{"formula": "Co₃NiSi₄", "sg": "P2₁", "case": "dilute limit of As doping", "xc": "r²SCAN", "solution enthalpy ΔH_sol of arsenic [eV]": 1.52, "solution energy of As referenced to its chemical potential at saturation [eV]": 1.68, "misfit volume of As [Å³]": 3.6, "ΔH_sol(saturation) − ΔH_sol(elemental reference) [eV]": 0.17}